Computed values

Q: What does r2SCAN+rVV10 give for triclinic C9H9N3O2 (P-1)?
A: The C 2p orbital occupancy per atom is 2.8, the VBM-referenced center of mass of the occupied C 2p partial DOS is -5.22 eV, the H 1s orbital occupancy per atom is 0.6, the VBM-referenced center of mass of the occupied H 1s partial DOS is -5.66 eV, the O 2p orbital occupancy per atom is 4.4 and the VBM-referenced center of mass of the occupied O 2p partial DOS is -4.10 eV.

Task: estimate the r2SCAN+rVV10 result for Ba2MgPt3Sb4 (P-4m2).
Answer: Sb 5p orbital occupancy per atom 3.9 and Sb 5p-band center vs. E_F (occupied states) -3.39 eV